DFT results

Crystal, Space group, System, Method, Remark, Formation energy [eV]
Pd3Te4, C2/m, "neutral Te vacancy (4-fold site), supercell size: 28 atoms, chemical potential limit: Pd-rich", HSE, doubtful: it includes the strain energy of another functional's geometry, 0.03
SnClBr, Pnma, "neutral interstitial H atom, relative to the pure elements, supercell of 24 atoms", r²SCAN, doubtful: it includes the strain energy of another functional's geometry, 2.59
Ir3Ru, P4/mmm, "neutral Ir vacancy (next to 12 Ir), supercell size: 32 atoms, chemical potential limit: Ir-rich", HSE, doubtful: it includes the strain energy of another functional's geometry, 2.07
In2AlP2As, P3m1, "neutral Al-on-In antisite (site 3 of 4), 48-atom cell, from the pure elements", GGA-PBEsol, -, -0.69
Y6Sb5Se, C2/m, "neutral N interstitial, 36-atom cell, from the pure elements", PET-OMAD-S (machine-learned potential), -, 0.05
Zn2Ni3Ba, P6/mmm, "neutral Ba vacancy, relative to the pure elements, supercell of 36 atoms", r2SCAN+rVV10, -, 1.49
InGa3Al3N7, R3m, "neutral N vacancy (site 4 of 7), 42-atom cell, from the pure elements", r2SCAN+rVV10, -, 5.46
Pb2NaCsBr6, R3, "neutral interstitial Li atom, relative to the pure elements, supercell of 30 atoms", r²SCAN, -, -0.63
Nb2MoRu, P4/mmm, "neutral Nb vacancy, 32-atom cell, from the pure elements", r²SCAN, -, 3.80
YTaGe, I4/mmm, "neutral Ta vacancy, 30-atom cell, from the pure elements", HSE, doubtful: it includes the strain energy of another functional's geometry, 2.30
BiGd6O12, R-3, "neutral interstitial Cu atom, relative to the pure elements, supercell of 38 atoms", r²SCAN, "doubtful: the run may have ended in a false, metastable or unconverged electronic or spin state", -1.12
Sc4BBrCl4, C2/m, "neutral Cl vacancy (4-fold site), relative to the pure elements, supercell of 30 atoms", r²SCAN, -, 4.66
AgAuHf, I4mm, "neutral Hf vacancy, relative to the pure elements, supercell of 27 atoms", HSE, doubtful: it includes the strain energy of another functional's geometry, 0.67
Cu11Sb3, Pm, "neutral Cu vacancy (site 4 of 11), 28-atom cell, Cu-rich", r2SCAN+SOC, doubtful: it includes the strain energy of another functional's geometry, 0.28
Ba4SbTe2Br, I4/mmm, "neutral Te antisite on the Sb site, relative to the pure elements, supercell of 40 atoms", SevenNet-0+D3(BJ) (machine-learned potential), -, -2.09
Zr3TiTe8, C2/m, "neutral Te vacancy (site 1 of 4), 24-atom cell, from the pure elements", r2SCAN+D3(BJ), -, 2.81
Ir2WNb, Pmmm, "neutral W vacancy, relative to the pure elements, supercell of 32 atoms", GGA-PBEsol, -, 2.99
RuY6I10, P-1, "neutral interstitial Ar atom, relative to the pure elements, supercell of 34 atoms", HSE, doubtful: it includes the strain energy of another functional's geometry, 1.06
TiMn12, C2/m, "neutral Mn vacancy (14-fold site), 26-atom cell, Ti-rich", LDA, doubtful: it includes the strain energy of another functional's geometry, 3.08
WTi2VC4, R-3m, "neutral V-on-W antisite, 32-atom cell, from the pure elements", r²SCAN, -, -1.27
Zr3B4, Immm, "neutral Zr vacancy (12-fold site), supercell size: 35 atoms, chemical potential limit: B-rich", r²SCAN, -, 4.33
Ir3HfCa2, P6_3/mmc, "neutral Hf antisite on the Ir site, relative to the pure elements, supercell of 36 atoms", SevenNet-0 (machine-learned potential), -, 1.90
Ga3InAsSb3, Pmm2, "neutral Sb vacancy (site 2 of 3), relative to the pure elements, supercell of 32 atoms", LDA, doubtful: it includes the strain energy of another functional's geometry, 2.29
SrRhO6I, P312, "neutral Rh interstitial, 27-atom cell, from the pure elements", HSE, doubtful: it includes the strain energy of another functional's geometry, 3.96